{"formula": "β-PbO2", "sg": "P42/mnm", "case": "Mg substituting for Pb, 25% Mg", "xc": "r²SCAN", "total spin magnetic moment of the cell [μ_B]": 2, "largest single-site spin moment (m_max) [μ_B]": 0.372}
{"formula": "LaHf₂Pd₉", "sg": "P4/mmm", "case": "vanadium at the Hf position, 1/4 substitution", "xc": "HSE", "average DOS within approximately ±0.4 eV of the Fermi level [states/eV per atom]": 0.148, "degree of spin polarisation around EF [%]": 5.63, "total spin magnetic moment of the cell [μ_B]": 2.246, "largest single-site spin moment (m_max) [μ_B]": 2.108}
{"formula": "Lu2Cu2In", "sg": "P4/mbm", "case": "(100) surface, 3.6 Å film", "xc": "r²SCAN", "mean nearest-neighbour (NN) spacing [Å]": 2.673, "geometric slab thickness excluding atomic radii [Å]": 2.204, "shortest interatomic distance d_min [Å]": 2.587}
{"formula": "Ba₂Pt₃", "sg": "Cmce", "xc": "GGA-PBEsol", "remark": "without LO-TO splitting", "ω_max(Γ) [1/cm]": 184}
{"formula": "SnMoSe4", "sg": "Cm", "case": "sheet, 1 layer", "xc": "rVV10", "formation enthalpy [eV atom⁻¹]": -0.11}
{"formula": "Ti2VC", "sg": "P63/mmc", "case": "neutral C vacancy, 32-atom cell", "xc": "r2SCAN+rVV10", "remark": "doubtful: the cells may differ in a second way, such as a distortion that only some of them made, so their differences needn't come from the stated change", "average DOS within approximately ±0.4 eV of the Fermi level [states/eV per atom]": 0.940}
{"formula": "Zn₂SnGeAsSb₃", "sg": "P1", "xc": "GGA-PBEsol", "average DOS within approximately ±0.4 eV of the Fermi level [states/eV per atom]": 0.070, "mixing energy relative to Zn₂Sn₂AsSb₃ and Zn₂Ge₂AsSb₃ in the C2 structure [meV per atom]": 4.893}
{"formula": "Pt₇Sn₃", "sg": "C2/m", "case": "(100)-oriented surface, slab thickness = 22.8 Å", "xc": "HISS", "average DOS within approximately ±0.2 eV of the Fermi level [states/eV per atom]": 0.208}